Calculated properties

An isolated sheet of VSSe (+1% biaxial strain in its plane) was studied in DFT (PBE), where its net magnetic moment equals 0.3 μB/atom.
Within MACE-MPA-0 (machine-learned potential), Ni2Pt3Co5 (P2/m, No. 10) (remark: without LO-TO splitting) is found to have a highest zone-center phonon frequency of 243 cm-1.
Sn2ZnMg3O8 (R-3m, No. 166) (+1.6% uniaxial strain along [0001]) was studied in PBE0@PBE, where its calculated band gap equals 3.9 eV.
Al5Cu2NiCo2 (P4mm, No. 99) (-0.75% biaxial strain in the (001) plane) was studied in DFT (PBEsol), where its volume equals 12 Å³/atom.